DFT results

BaHfN2 (space group P4/nmm, #129), C-for-N substitution, Wyckoff position 2a (0.75, 0.25, 0) by HSE06 => acceptor ionization energy (0/-) 0.49 eV, charge-state transition level (0/-) under the CBM 1.79 eV
spinel NiRh2S4, (1 1 0) slab, NiRhS2 termination above RhS2 by r²SCAN => work function φ 5.35 eV
Ag2TeO4 (space group C2/c), (001) surface, ending in half a plane of Ag over O, from the bulk band edges by HSE06 => E_vac − E_VBM 6.61 eV
cubic Sc2O3 (space group Ia-3), Mg on Sc's site next to Si on Sc's site by HSE06 => magnetic moment (q = +2) 2 μ_B, magnetic moment (q = +1) 1 μ_B, magnetic moment (q = 0) 0 μ_B, magnetic moment (q = -2) 0 μ_B
EuCr2As2 (space group I4/mmm, #139) by r²SCAN => formation enthalpy -0.72 eV atom⁻¹
Mg3Nb2O8 (space group Cmce, #64), (0 1 0) slab, O termination above MgNb by r²SCAN => height of occupied surface states above the valence-band maximum (VBM) 0.86 eV, tensile surface stress τ averaged over in-plane directions -0.7 N/m
Y2Ir3Si5 (space group Ibam, #72), (1 1 0) slab, a half layer of Y termination above Si by r²SCAN => work function φ 3.93 eV
ThNI (space group P4/nmm, #129), H interstitial, growth conditions giving the lowest defect formation energy by r2SCAN+rVV10 with HSE06 band edges => formation energy ΔEf with the Fermi level at the center of the bandgap 1.40 eV